formula  symmetry  theory  result
ordered In0.25Al0.75N  Pmn21  r²SCAN  density ρ 4.54 g/cc; energy relative to competing phases 23 meV per atom; E_coh per atom 5.27 eV/atom
SrY2ZnO5  P63/mmc  r²SCAN  density ρ 4.74 g/cc; energy relative to competing phases 187 meV per atom; E_coh per atom 5.85 eV/atom
BiPtS3  P-1  r2SCAN+rVV10  density ρ 7.79 g/cc; energy relative to competing phases 128 meV per atom; E_coh per atom 3.92 eV/atom
Zr3Nb2Sn2As  P4/mmm  r²SCAN  density ρ 7.56 g/cc; energy relative to competing phases 73 meV per atom; E_coh per atom 5.57 eV/atom; total density of states (TDOS) at E_F 0.44 per eV per atom